Computed values

Calculations on monoclinic NaAuBaTeSe [No. 3] (under uniaxial strain of -2.4% in the [010] direction) with DFT (PBEsol) yield a calculated direct gap E<sub>g</sub>,dir of 2.105 eV.

Calculations on monoclinic Ba<sub>4</sub>TlIn<sub>3</sub>Sb<sub>4</sub> [No. 8] with DFT (PBEsol) yield a heat of formation of -0.69 eV per atom.

With hybrid DFT (HSE06), we obtain for monoclinic ordered In<sub>0.25</sub>Al<sub>0.75</sub>P<sub>0.5</sub>Sb<sub>0.5</sub> [No. 8] a wavenumber of the lowest-lying optical phonon at the Brillouin zone centre (negative if imaginary) of 49.56 1/cm.

With BEEF-vdW, we obtain for cubic ordered Mg<sub>1.5</sub>Zn<sub>0.5</sub>Si [No. 224] a mean atomic volume of 20.4 A^3/atom.

With BEEF-vdW, we obtain for Hf3NbGa2N2 [P3m1] a density of states within about 0.2 eV of the Fermi energy of 0.451 states/eV per atom.

Calculations on tetragonal ordered K<sub>0.5</sub>Rb<sub>0.5</sub>BrF [No. 107] with DFT (PBEsol) yield a static dielectric constant κ of 8.7.

Calculations on tetragonal ordered YCoSi<sub>0.25</sub>Ge<sub>0.75</sub> [No. 107] with PET-OMat-S (machine-learned potential) yield a Hill shear modulus of 50.67 GPa, an aggregate Young's modulus Y (VRH) of 127.4 GPa, a maximum zone-centre phonon frequency ω<sub>max</sub> of the modelled cell of 341.0 1/cm, an YCoSi–YCoGe mixing energy (P4/nmm endmembers as reference) of 1.084 meV atom⁻¹, a VRH Poisson's ratio of 0.257 and an aggregate compressional wave velocity V<sub>P</sub> of 4.917 km/s.

With DFT (r2SCAN), we obtain for AlIn3P2AsSb [P1] (+2% uniaxial strain along [010]) an energy relative to the unstrained structure of 2.039 meV atom⁻¹ and a σ (uniaxial, tension positive) of 1.234 GPa.